Computed values

When a Si vacancy (charge -1; spin moment 1 μB; 8.6 Å into the Si from the interface; nearest its centre are Si at 1.9 Å, Si at 2.0 Å and Si at 2.1 Å) in a stack of SiO2 on (110) silicon is calculated with PBEsol on HSE06 geometries (remark: atoms' shifts narrowly missed their lab check; one small model of the interface), the initial-state Si 2p binding-energy shift caused by the defect (mean over 4 atoms 3.8 Å from the defect's centre, the lower in value of 2 sorts there) is -0.34 eV, the initial-state Si 2p binding-energy shift caused by the defect (mean over 3 atoms 3.8 Å from the defect's centre, the higher in value of 2 sorts there) is -0.29 eV, the initial-state Si 2p binding-energy shift caused by the defect (one atom 3.9 Å from the defect's centre) is -0.36 eV and the initial-state Si 2p binding-energy shift caused by the defect (one atom 4.4 Å from the defect's centre) is -0.25 eV.